DFT results

gaseous Ru(allyl)I(CO)2⁺, doublet, cation of: (allyl)dicarbonyliodoruthenium by ωB97X-D3(BJ) → smallest C-Ru-allyl angle 99 degrees, largest C-Ru-allyl angle 125 degrees, I-Ru-allyl angle 130 degrees